DFT results

| Formula | Case | Method | Remark | Adsorption energy (negative if bound) [eV] |
|---|---|---|---|---|
| TiI4 on α-quartz SiO2(0001) with 9.7 geminal silanols per nm² | coverage 0.70 per nm², intact | r²SCAN+rVV10 | this method missed its lab check | -0.65 |
| Si2Cl6 adsorbed on silicon (100)-(2×1) with one NH2 and one H on every dimer, the NH2 groups lined up on the same side of the row | coverage 0.85 per nm², intact | rev-vdW-DF2//r²SCAN+rVV10 | not checked against measurements | -0.59 |
| HNMe2 adsorbed on β-Si3N4(0001) with 6.0 F and 6.0 NH per nm² | coverage 0.67 per nm², intact | RPBE-D3//r²SCAN+rVV10 | not checked against measurements | -0.50 |
| pyridine adsorbed on amorphous Al2O3 with 7.2 OH per nm² | coverage 0.90 per nm², intact | RPA@PBEsol//r²SCAN+rVV10 | not checked against measurements; one small patch, and a learned potential made the glass; the surface is metastable, as it has a lower form | -1.28 |